| compound | symmetry | system | functional | plasma frequency of the conduction electrons [eV] |
|---|---|---|---|---|
| Ga3PdSm | I-4m2 | - | r²SCAN, from the optical spectrum | 5.18 |
| B2Mo5Si | I4/mcm | - | r²SCAN, from the optical spectrum | 4.79 |
| Pd3PrSb2 | C2/m | - | r²SCAN, from the optical spectrum | 2.73 |
| CrB-type VB | Cmcm | wavelength: 633, thickness: 10 | r²SCAN, from the optical spectrum | 4.12 |
| GeInPt | P4/nmm | - | r²SCAN, from the optical spectrum | 6.00 |
| Bi2CoO6 | P321 | - | r²SCAN, from the optical spectrum | 1.35 |
| GeLaMgSi | I41/amd | - | r²SCAN, from the optical spectrum | 3.08 |
| VFe2AlB4 | Pmmm | - | r²SCAN, from the optical spectrum | 2.76 |
| Bi2CuPd5 | Pmma | - | r²SCAN, from the optical spectrum | 3.76 |
| Sc2HfN3 | Immm | - | r²SCAN, from the optical spectrum | 5.73 |
| keithconnite (Pd20Te7) | - | - | r²SCAN, from the optical spectrum | 2.44 |
| Fe5Co4 | I4/mmm | - | r²SCAN, from the optical spectrum | 6.83 |
| L21 GaMnRu2 | - | - | r²SCAN, from the optical spectrum | 2.97 |
| Bi2In2Sn5 | C2/m | - | r²SCAN+rVV10, from the optical spectrum | 6.63 |
| BHf4N2 | Cmcm | - | r²SCAN, from the optical spectrum | 3.20 |
| TeV3 | Pm-3n | wavelength: 790, thickness: 10 | r²SCAN, from the optical spectrum | 3.78 |
| La2CuBi4 | P-4m2 | - | r²SCAN, from the optical spectrum | 4.86 |
| Sc7Al3 | Immm | - | r²SCAN, from the optical spectrum | 2.18 |
| Nb3Se4 | P63/m | wavelength: 633, thickness: 10 | r²SCAN, from the optical spectrum | 1.80 |
| Ni3Cu13 | Amm2 | - | r²SCAN, from the optical spectrum | 5.92 |
| Cu3Ti | Pmmn | - | r²SCAN, from the optical spectrum | 3.82 |
| MgNbPd6 | P4/mmm | - | r²SCAN, from the optical spectrum | 3.46 |
| Ga9Pt2Y3 | Immm | - | r²SCAN, from the optical spectrum | 4.02 |
| Hf2Zn3 | I4/mmm | - | r²SCAN, from the optical spectrum | 4.77 |